{"formula": "Mo2Rh3Zn", "sg": "P4/mmm", "xc": "r²SCAN", "states at the Fermi level per eV per atom of its element (Mo 4d)": 0.72, "states at the Fermi level per eV per atom of its element (Rh 4d)": 0.45, "states at the Fermi level per eV per atom of its element (Zn 3d)": 0.014}
{"formula": "Sc2CoPd", "sg": "P4/mmm", "xc": "r²SCAN", "states at the Fermi level per eV per atom of its element (Sc 3d)": 0.41, "states at the Fermi level per eV per atom of its element (Co 3d)": 0.14, "states at the Fermi level per eV per atom of its element (Pd 4d)": 0.11}
{"formula": "La2GaAl", "sg": "Amm2", "xc": "r²SCAN", "states at the Fermi level per eV per atom of its element (La 5d)": 0.85, "states at the Fermi level per eV per atom of its element (La 4f)": 0.059, "states at the Fermi level per eV per atom of its element (Ga 4s)": 0.014, "states at the Fermi level per eV per atom of its element (Ga 4p)": 0.42, "states at the Fermi level per eV per atom of its element (Al 3p)": 0.35}
{"formula": "YAu2Al4Si", "sg": "P4/nmm", "xc": "r²SCAN", "states at the Fermi level per eV per atom of its element (Y 4d)": 0.32, "states at the Fermi level per eV per atom of its element (Au 5d)": 0.032, "states at the Fermi level per eV per atom of its element (Al 3p)": 0.15, "states at the Fermi level per eV per atom of its element (Si 3p)": 0.18}